First-principles data

crystal; space group; system; functional; remark; energy of substitution [eV]
Y₂RuFeSi₂; P4̄m2; Pb-for-Si substitution (Pb(Si)), sublattice concentration 1/8; SevenNet-l3i5 (machine-learned potential); -; 1.85
1T-NbS₂; -; Au-for-Nb substitution (Au(Nb)), sublattice concentration 1/9; r2SCAN+D3(BJ); -; 4.73
CaAg₂O₄; I4₁/a; Pd-for-Ag substitution (Pd(Ag)), sublattice concentration 1/8; SevenNet-0+D3(BJ) (machine-learned potential); -; -0.71
alpha-FeMoO₄; C2/m; Co-for-Fe substitution (Co(Fe)) (site 1 of 2), sublattice concentration 1/4; r2SCAN; -; 0.45
ordered PbSe₀.₅Te₀.₅; Pm; Br-for-Te substitution (Br(Te)) (site 2 of 3), sublattice concentration 1/6; PBEsol; doubtful; -0.76
beta-NaFeO2-type ZnGeN₂; -; B-for-Ge substitution (B(Ge)), sublattice concentration 1/8; PET-OMat-S (machine-learned potential); -; 0.16
ScGeSb₃Te₇; P3m1; Cl-for-Te substitution (Cl(Te)) (site 6 of 7), sublattice concentration 1/28; r2SCAN+rVV10; -; -0.39
D03 Fe₃Ge; -; Co-for-Ge substitution (Co(Ge)), sublattice concentration 1/8; PBEsol; -; 0.82
TaW₃S₂Se₆; P3m1; Bi-for-S substitution (Bi(S)) (site 2 of 2), sublattice concentration 1/6; HSE06+D3(BJ); doubtful: it includes the strain energy of another functional's geometry; 3.07
Zr₃FeSi₃; C2/m; Ge-for-Si substitution (Ge(Si)) (next to 3 Fe), sublattice concentration 1/18; r2SCAN; -; 0.60
Sr₅MgZn₂; Fmmm; Ba-for-Sr substitution (Ba(Sr)) (9-fold site), sublattice concentration 1/20; PET-MAD-S 1.6 (machine-learned potential); -; 0.03
L12 Ni₃Sn; -; Ag-for-Sn substitution (Ag(Sn)), sublattice concentration 1/8; SCAN; doubtful: it includes the strain energy of another functional's geometry; 2.11